DFT results

cubic ordered Ta₀.₇₅Nb₀.₂₅ (Fm-3m); r²SCAN; modulus of rigidity 58.0 GPa; Young's modulus 158 GPa; Poisson ratio 0.37; ρ_calc 14.6 g/cm³; K 196 GPa; elastic anisotropy (universal index) 0.02
monoclinic Ba₃Au₄Sb₂ (C2/m); r2SCAN+rVV10; density of electronic states at εF 0.25 per eV per atom
tetragonal KAc₄F₁₃ (I-4); r²SCAN; heat of formation -4.4 eV per atom
InGeS3 (C2/m); r2SCAN+rVV10; avg. Bader vol. (In) 18.2 Å^3; avg. Bader vol. (Ge) 13.3 Å^3; avg. Bader vol. (S) 27.2 Å^3
tetragonal Ca₄Rh₂Ag (I4/mmm); r²SCAN; unscreened intraband plasma energy 4.28 eV; lowest of the three principal unscreened plasma energies 4.00 eV; energy of the lowest-lying plasmon 9.54 eV; plasmonic quality factor −ε1/ε2 at 633 nm 0.55; solar absorptance αs (opaque) 39 %; fraction of daylight transmitted by a 10-nm-thick film 41 %
La3LuBeS7 (P63); r²SCAN; mh* (ab plane) 1.1 m_0; hole mass parallel to the c-axis 1.1 m_0
tetragonal CaLaIn₂ (I4/mmm); r²SCAN; imaginary part of the dielectric constant due to interband transitions at 3 eV 9.4; imaginary part of the dielectric constant due to interband transitions at 5 eV 6.6
CuTh2(PO4)3 (C2/c); r²SCAN; K 111 GPa
orthorhombic Rb₅NbS₄F₂ (Amm2); r2SCAN+rVV10; heat of formation -1.9 eV per atom
monoclinic KLa₅C₂Cl₁₀ (P2₁/c); r2SCAN+rVV10; 3p-projected electron count per Cl site in the occupied bands 5.5; normalized first moment of the occupied Cl 3p projected density of states about the VBM -4.43 eV
monoclinic ZrTi₂Te₄ (C2/m); r2SCAN+rVV10; density of electronic states at εF 0.45 per eV per atom
orthorhombic Zr₂Ni₅Ir (Pbam); r²SCAN; DOS(EF) (with SOC) 0.50 per eV per atom; cohesion energy calculated with SO coupling 5.53 eV per atom
PrRuSi (P4/nmm); r²SCAN; stiffness coefficient c11 202 GPa; stiffness coefficient c12 70.7 GPa; stiffness coefficient c13 43.2 GPa; stiffness coefficient c33 78.5 GPa; stiffness coefficient c44 31.3 GPa; stiffness coefficient c66 102 GPa
tetragonal Rb₂PaUO₆ (P4/mmm); r²SCAN; convex hull distance ΔE_hull 1 meV atom⁻¹; energy of cohesion 6.31 eV per atom; ρ_calc 7.39 g/cm³; formation energy E_f calculated with spin–orbit coupling (SOC) -3.292 eV per atom
monoclinic K₂Ga₂Se₃ (C2/m); r2SCAN+rVV10; first-neighbor distance r(Ga–Ga) 2.43 Å; distance between the nearest gallium and selenium atoms 2.48 Å; distance between the nearest potassium and selenium atoms 3.18 Å
orthorhombic LaYGaSn (Amm2); r²SCAN; 5p-projected electron count per Sn site in the occupied bands 2.9; mean energy of the filled tin 5p states measured from the Fermi level -2.19 eV